{"formula": "PdCu2Al(110) slab", "sg": "F-43m, no. 216", "case": "film thickness 6.3 Å", "xc": "r²SCAN", "work function [eV]": 4.79}
{"formula": "NiCu3Al(11-20) slab", "sg": "R3m, no. 160", "case": "film thickness 5.2 Å", "xc": "GGA-PBEsol", "work function [eV]": 4.32}
{"formula": "HfMoGe(100) slab", "sg": "Pnma, no. 62", "case": "film thickness 13.9 Å", "xc": "vdW-DF2", "work function [eV]": 3.03}
{"formula": "SrVCoP2", "sg": "I-4m2", "case": "(100) surface, 5.7 Å film", "xc": "GGA-PBEsol", "work function [eV]": 3.58}
{"formula": "LaPtGe3(100) slab", "sg": "P2/m, no. 10", "case": "film thickness 12.7 Å", "xc": "r²SCAN", "work function [eV]": 4.14}
{"formula": "MgZrZn2", "case": "(110)-cut slab, ~9 Å thick, outermost Mg replaced by Ag", "xc": "r²SCAN", "work function [eV]": 4.12}
{"formula": "In6GaBi2", "case": "(001)-cut slab, roughly 8 angstroms thick, using the ordered phase's crystallographic axes, outermost indium atoms replaced by tin", "xc": "r²SCAN", "work function [eV]": 3.92}
{"formula": "Hf2PdCu2(100) slab", "sg": "P4/mbm, no. 127", "case": "film thickness 13.6 Å", "xc": "vdW-DF", "work function [eV]": 3.37}
{"formula": "CaAlSiH(11-20) slab", "sg": "P3m1, no. 156", "case": "film thickness 6.2 Å", "xc": "AM05", "work function [eV]": 4.04}
{"formula": "Ni2In3(11-20) slab", "sg": "P-3m1, no. 164", "case": "film thickness 6.5 Å", "xc": "GGA-PBEsol", "work function [eV]": 4.43}
{"formula": "MnAu3", "case": "(100)-cut slab, ~8 Å thick, outermost Au replaced by Cu", "xc": "HSE", "work function [eV]": 3.67}
{"formula": "BaRh2GeP", "sg": "I4mm", "case": "(100) surface, 8.0 Å film", "xc": "r2SCAN+D3(BJ)-ATM+SOC", "work function [eV]": 3.89}
{"formula": "W2IrRh(100) slab", "sg": "I4/mmm, no. 139", "case": "film thickness 7.7 Å", "xc": "BLYP", "work function [eV]": 4.01}
{"formula": "CaCo2P2", "case": "(100)-cut slab, roughly 8 angstroms thick, using the ordered phase's crystallographic axes, outermost calcium atoms replaced by barium", "xc": "mBEEF", "work function [eV]": 3.04}
{"formula": "CoPd2(001) slab", "sg": "I4/mmm, no. 139", "case": "film thickness 16.6 Å", "xc": "SOGGA", "work function [eV]": 4.87}
{"formula": "LaYAu4", "case": "(101)-cut slab, ~10 Å thick, outermost Au replaced by Ag", "xc": "HSE", "work function [eV]": 3.91}
{"formula": "Mg2La3In(101) slab", "sg": "P4/mmm, no. 123", "case": "film thickness 14.8 Å", "xc": "HISS", "work function [eV]": 2.89}
{"formula": "Zr2Co2Cu", "sg": "P4/mbm", "case": "(101) surface, 12.2 Å film", "xc": "HSE12s", "work function [eV]": 3.38}
{"formula": "Sc4HfPd5", "sg": "P4/mmm", "case": "(101) surface, 12.8 Å film", "xc": "r²SCAN", "work function [eV]": 3.69}
{"formula": "YCu2Zn(100) slab", "sg": "Pnma, no. 62", "case": "film thickness 10.2 Å", "xc": "LDA", "work function [eV]": 3.98}
{"formula": "Co2PtNi4(100) slab", "sg": "Imm2, no. 44", "case": "film thickness 5.1 Å", "xc": "BEEF-vdW", "work function [eV]": 4.80}
{"formula": "SrSc4Ni5(110) slab", "sg": "P4/mmm, no. 123", "case": "film thickness 4.5 Å", "xc": "HSE", "work function [eV]": 2.81}
{"formula": "MnS2", "sg": "R-3m, no. 166", "case": "2D sheet, 2 layers thick", "xc": "vdW-DF2", "work function [eV]": 6.18}
{"formula": "SrCu2As2(100) slab", "sg": "P4/nmm, no. 129", "case": "film thickness 10.6 Å", "xc": "GGA-PBEsol", "work function [eV]": 3.95}
{"formula": "paramontroseite VO2(100) slab", "sg": "Pnma, no. 62", "case": "film thickness 13.9 Å", "xc": "WC", "work function [eV]": 5.60, "lab value": "VO2 (P21/c): work function = 4.81 eV"}
{"formula": "CrMnRuAs(110) slab", "sg": "F-43m, no. 216", "case": "film thickness 8.3 Å", "xc": "BEEF-vdW", "work function [eV]": 4.53}
{"formula": "TaAu", "case": "(101) film, about 12 Å thick ({111} on the underlying cubic axes)", "xc": "LDA", "work function [eV]": 5.11}
{"formula": "Sr4SnP(101) slab", "sg": "P4/mmm, no. 123", "case": "film thickness 13.1 Å", "xc": "HSE", "work function [eV]": 2.00}
{"formula": "MgAuCu2(100) slab", "sg": "I4/mmm, no. 139", "case": "film thickness 3.9 Å", "xc": "HSEsol+SOC", "work function [eV]": 4.08}
{"formula": "LiPdH(110) slab", "sg": "P4/mmm, no. 123", "case": "film thickness 9.7 Å", "xc": "WC", "remark": "doubtful", "work function [eV]": 3.05}
{"formula": "Pd4SiP(110) slab", "sg": "I41/amd, no. 141", "case": "film thickness 8.0 Å", "xc": "r²SCAN", "work function [eV]": 4.86}
{"formula": "Ru2PtCuAl2", "sg": "P4/mmm", "case": "(110) surface, 8.5 Å film", "xc": "r2SCAN+rVV10+SOC", "work function [eV]": 4.88}